Calculations on the reaction Si-Si + HCl → Si-Cl + H-Si of one molecule with one Si-Si bond in hydrogenated amorphous silicon, with 10% H (modelled as H12Si108) (at one 2.41 Å bond picked as typical, with the attacked Si bonded to 4 Si, and the leaving Si to 4 Si at angles of 90°, 107° and 118° to the bond) with PBE0-D3(BJ) on r²SCAN+rVV10 geometries (remark: a learned potential made the glass) yield a computed gap of the cell at Γ (before the molecule comes) of 2.44 eV, a computed gap of the cell at Γ (with the molecule beside it, before it reacts) of 2.47 eV and a computed gap of the cell at Γ (in the product) of 2.46 eV.